crystal; symmetry; case; functional; remark; result; experiment
Rb2PdO2; Cmc2_1, #36; (010)-oriented surface, 11.2 Å thick film; DFT-HSE06; -; "mean distance to the closest neighbouring atom 2.305 Å; z_max − z_min of the slab's atomic positions 9.483 Å; min. internuclear distance 2.042 Å"; -
ZrVO4; P2/c, #13; -; DFT-HSE06; doubtful; calculated largest energy gap near the Fermi level 2.366 eV; -
Ba4SbBiO; I4mm, #107; (100)-oriented surface, 13.0 Å thick film; MS1; -; calculated bandgap 0.00 eV; -
Y4SiPTe2; P2/m; -; DFT-r2SCAN; -; "unit cell dimension a 7.245 Å; b-axis lattice constant 4.182 Å; c-axis length 7.460 Å"; -
KIO3; R3, #146; S on the O site (site 2 of 4), substituted fraction x = 1/24; DFT-HSE06; -; "calculated largest energy gap near the Fermi level 3.748 eV; calculated HOMO-LUMO energy gap ΔE_HL 3.748 eV"; undoped KIO3 (P1): optical gap 4.02 eV (single crystal, 298 K, optical absorption edge)
HfMoN2; Pnma; (010) surface, 4.5 Å film; r2SCAN+SOC; doubtful: it includes the strain energy of another functional's geometry; surface energy σ 2.46 J/m2; -
Ga2Te5; C2/m, #12; two-dimensional crystal, N = 2 layers; PET-OMAD-S+D3(BJ) (machine-learned potential); -; cleavage energy E_cl 0.65 J/m2; -
Y2SbTe; R-3m, #166; -; DFT-PBEsol; -; lowest ω_opt(Γ) (< 0 if imaginary) 119.3 cm⁻¹; -
Zn2SiO4-V; -; Ni on the Si site, substituted fraction x = 1/4; DFT-PBEsol; -; substitutional energy 7.58 eV; -
SrRh2Ga2; Fddd, #70; (010)-oriented surface, 10.5 Å thick film; DFT-r2SCAN; -; "mean distance to the closest neighbouring atom 2.579 Å; z_max − z_min of the slab's atomic positions 9.073 Å; min. internuclear distance 2.407 Å"; -
AgSn5Sb4; I4/mmm, #139; -; PET-MAD-S 1.6 (machine-learned potential); -; "Hill shear modulus 17.56 GPa; isotropic Young's modulus in the Voigt–Reuss–Hill (VRH) scheme 47.77 GPa; C11 90.87 GPa; C12 53.92 GPa; C13 23.08 GPa; C33 131.5 GPa"; -
VNiGe; P2_1/m, #11; (100)-oriented surface, 10.9 Å thick film; DFT (LDA); -; work function 4.42 eV; -
FeCo3Si4; R3, #146; neutral antisite Si on the Fe sublattice, 32-atom cell, μ_i = μ_i(pure element); DFT-r2SCAN; -; formation enthalpy 2.43 eV; -
TaCoRu; Imma; -; PET-OMat-S (machine-learned potential); -; formation energy -0.15 eV/atom; -
RbMnVCl6; P312, #149; -; DFT-r2SCAN; -; "unit cell dimension a 6.391 Å; c-axis length 7.367 Å; mass per unit volume 2.575 g/cm³; mean distance to the closest neighbouring atom 2.509 Å; min. internuclear distance 2.397 Å"; -
NbSnPt2S8; C2/m; neutral S vacancy (site 3 of 4), 24-atom cell; DFT-HSE06; -; DOS within ~0.4 eV of E_F 0.224 states/eV per atom; -
Nb2Cr; I4/mmm, #139; neutral antisite Nb on the Cr sublattice, supercell of 27 atoms; HSEsol; -; DOS within ~0.4 eV of E_F 0.832 states/eV per atom; -
trirutile-type NiTa2O6; -; vanadium on the Ta site, substituted fraction x = 1/8; r2SCAN+rVV10; -; "calculated largest energy gap near the Fermi level 1.637 eV; calculated HOMO-LUMO energy gap ΔE_HL 1.637 eV"; -
MgHfO3; R-3, #148; -; SCAN; doubtful; direction-averaged hole mass m_h (harmonic mean) 2.098 m_0; -
Zr3AlC2 MAX phase; P63/mmc; Sb substituting for Zr (6-fold site), 1 in 18; DFT-PBEsol; -; substitutional energy 6.72 eV; -
TlMnAsI6; P312, #149; neutral As self-interstitial, 27-atom cell, μ_i = μ_i(pure element); MACE-MPA-0 (machine-learned potential); -; formation enthalpy 0.88 eV; -
KNdW2O8; C2/m, #12; neutral vacant O site (site 4 of 5), supercell of 24 atoms; DFT-r2SCAN; doubtful: the cell isn't fully relaxed; "total spin moment per cell 8 μB; largest on-site spin moment 2.868 μB"; -
Y2Cr2C3; C2/m; -; DFT-HSE06; doubtful: it includes the strain energy of another functional's geometry; formation energy -0.08 eV/atom; -
Rb2Sn2O3; R-3m; neutral O vacancy, 28-atom cell, from the pure elements; DFT-r2SCAN; -; formation enthalpy 4.29 eV; -